DFT results

[SevenNet-0 (machine-learned potential)] W2Co3Cu3 (space group R32): heat of formation = 0.17 eV per atom
[MACE-MPA-0+D3(BJ) (machine-learned potential)] InAl2Ga2Sb5 (space group Imm2, orthorhombic): heat of formation = -0.08 eV per atom
[GGA-PBEsol] SnPb5SeS5 (space group Pm, monoclinic): heat of formation = -0.53 eV per atom
[GGA-PBEsol] HgAlBSnO6 (space group R3, rhombohedral): heat of formation = -1.78 eV per atom
[OFR2] Sr3Pd2Al9 (space group Immm, orthorhombic) (remark: doubtful: it includes the strain energy of another functional's geometry): heat of formation = -0.44 eV per atom
[PBEsol+D3] LuInI6 (space group C2, monoclinic), 2D form, 1L: heat of formation = -1.27 eV per atom
[GGA-PBEsol] MgCdTe2 (space group R3m, rhombohedral): heat of formation = -0.60 eV per atom
[r2SCAN+rVV10+SOC] Hf4GeSi (space group P4/mcc, tetragonal) (remark: doubtful: it includes the strain energy of another functional's geometry): heat of formation = -0.78 eV per atom
[optB88-vdW] CdZn2STe2 (space group C222, orthorhombic) (remark: doubtful: it includes the strain energy of another functional's geometry): heat of formation = -0.47 eV per atom
[r²SCAN] SrLaSi3 (space group Cmcm, orthorhombic): heat of formation = -0.62 eV per atom
[GGA-PBEsol] Lu3Au5 (space group P-62m): heat of formation = -0.79 eV per atom
[WC] K2FeRuS6 (space group R3m, rhombohedral) (remark: doubtful: it includes the strain energy of another functional's geometry): heat of formation = -0.60 eV per atom
[PET-OMAD-S (machine-learned potential)] TaNb3C4 (space group Pm-3m, cubic): heat of formation = -0.64 eV per atom
[r²SCAN] In3GaPSb3 (space group Cm, monoclinic): heat of formation = -0.25 eV per atom
[AM05] BaAl2B2O7 (space group R32, rhombohedral) (remark: doubtful: it includes the strain energy of another functional's geometry): heat of formation = -2.87 eV per atom
[r²SCAN] MnCo2Ni5 (space group Fmm2, orthorhombic): heat of formation = -0.08 eV per atom
[PET-OMAD-S (machine-learned potential)] Rb2KCu3P2 (space group R-3m, rhombohedral): heat of formation = -0.26 eV per atom
[rVV10] SnGeSe4 (space group C2/c, monoclinic) (remark: doubtful: it relaxed to a cell whose proportions differ from the given one's by over 8%): heat of formation = -0.18 eV per atom
[r²SCAN] ZnHg7Se4Te4 (space group P3m1): heat of formation = -0.25 eV per atom
[MS0] BaAu2SnS4 (space group I222, orthorhombic) (remark: doubtful: it includes the strain energy of another functional's geometry): heat of formation = -0.80 eV per atom
[r2SCAN+D3(BJ)] TaSn3S8 (space group C2/m, monoclinic): heat of formation = -0.73 eV per atom
[MS-B86bl] W2S2SeTe (space group Cm, monoclinic) (remark: doubtful: it includes the strain energy of another functional's geometry): heat of formation = -0.45 eV per atom
[GGA-PBEsol] Co3RuAg6Cu6 (space group Pm): heat of formation = 0.27 eV per atom
[DFT-LDA] C8N4H24BrCl (space group P21) (remark: doubtful: it includes the strain energy of another functional's geometry): heat of formation = -0.40 eV per atom
[GGA-PBEsol] CdO (space group Pm-3n, cubic): heat of formation = -0.93 eV per atom [measured: CdO (cubic, Fm-3m): formation enthalpy -60.86 kcal/mol (298 K)]
[r²SCAN] Y3NiLiCuAl3 (space group P-62c, hexagonal) (remark: doubtful: it includes the strain energy of another functional's geometry): heat of formation = -0.43 eV per atom
[rev-vdW-DF2] Hf2SeSTe2 (space group C2/m, monoclinic): heat of formation = -1.16 eV per atom
[PBEsol+D3] Ba2InGa3O8 (space group R-3m, rhombohedral) (remark: doubtful: it includes the strain energy of another functional's geometry): heat of formation = -2.18 eV per atom
[r2SCAN+D3(BJ)] BiSbP2Te6 (space group Cm, monoclinic): heat of formation = 0.02 eV per atom
[MACE-MPA-0+D3(BJ) (machine-learned potential)] In5AsSb4 (space group Cm, monoclinic): heat of formation = -0.06 eV per atom
[GGA-PBEsol] MgCdHg2S4 (space group I-42m, tetragonal): heat of formation = -0.59 eV per atom
[r2SCAN+SOC] Ba3In2Ge4 (space group C2/m, monoclinic): heat of formation = -0.61 eV per atom